DFT results

With HSE06-D3(BJ)//r2SCAN+rVV10, we obtain for the reaction MoO2Br2 → MoOBr2(H)* + O* (in which its Mo-O bond parts, with what it took from the surface in brackets) on Si(100)-(2×1), with one H on each dimer atom (1.18 nm² cell) (remark: r2SCAN+rVV10 missed its lab check on barriers) an activation barrier (from the adsorbed state) of 0.95 eV, a transition-state energy (relative to the separated reactants) of 0.24 eV and a largest barrier from a minimum on the path itself of 0.83 eV.
Calculations on the reaction C5H9O2* + H2 → tBuCOOH + H* at a full inhibitor layer of pivalic acid (bound by tBuCOOH + OH* → C5H9O2* + H2O; 0.7 per nm²) on methylated amorphous SiO2 (a model of SiOCH), with 2.8 Si-CH3 and 1.4 OH per nm² (1.45 nm² cell) with ωB97M-V//r2SCAN+rVV10 (remark: r2SCAN+rVV10 missed its lab check on layers' densities and losses; one patch of a glass that a learned potential made; the slab may have a lower form) yield an activation barrier (from the adsorbed state) of 1.96 eV, a transition-state energy (relative to the separated reactants) of 1.85 eV, a reaction energy (from the separated reactants to the adsorbed products) of 0.81 eV, a reaction energy (from the separated reactants to the separated products) of 1.23 eV and a desorption energy of the gaseous product of 0.42 eV.